{"compound": "low-cristobalite SiO2(101) (single-silanol coverage: 4.9 nm⁻²)", "system": "band of the Hf-O stretch of OH bonded to Hf (mixed with the bend of OH bonded to Hf; the 2nd highest in wavenumber of 3 such; one mode per cell) at the reacting site after the step O-HfCl(OH)2* + H2O → O-Hf(OH)3* + HCl (earlier: HfCl4 binds at O-H and loses Cl as HCl, then H2O replaces the grafted group's Cl with OH, releasing HCl (twice)), 1.6 nm² cell", "method": "r²SCAN+rVV10", "remark": "not checked against measurements; the product may have lower forms", "out-of-plane IR intensity per cell [km/mol]": 0.3}